With r²SCAN, we obtain for PtV₃O [Pm3̄m] an energy of formation of -1.18 eV/atom. Calculations on GaReSi [Cmcm] with r2SCAN+rVV10 yield an energy of formation of -0.30 eV/atom. Calculations on SnBaH [P2₁/m] with r²SCAN yield an energy of formation of -0.65 eV/atom. With r²SCAN, we obtain for Li3PrSb2 [P-3m1] an energy of formation of -1.00 eV/atom. Calculations on AlYI [P3̄m1] with r2SCAN+rVV10 yield an energy of formation of -1.04 eV/atom. Calculations on KCa2Cu2 [P-6m2] with GGA-PBEsol yield an energy of formation of -0.04 eV/atom. With r2SCAN+rVV10, we obtain for ZnAlSbSe [Pmn21] an energy of formation of -0.51 eV/atom. Calculations on CdAgTeI [Cc] with r2SCAN+rVV10 yield an energy of formation of -0.35 eV/atom.